PBEsol (partly with r2SCAN force constants) + T-matrix and Boltzmann transport run on 3C-carborundum (#216), aluminum in an interstitial position, charge +3, defect conc. 1E20 cm-3, w/o free-carrier scattering (remark: the same calculation in r2SCAN missed its lab check on dopants that give free carriers; the defect's scattering is probably a little low; may not be converged in the phonon mesh) finished: lattice thermal conductivity at 300 K (free paths limited by boundaries to 20 nm) = 26.7 W/(m K), lattice thermal conductivity at 300 K (free paths limited by boundaries to 100 nm) = 59.4 W/(m K), lattice thermal conductivity at 300 K (free paths limited by boundaries to 1000 nm) = 125 W/(m K)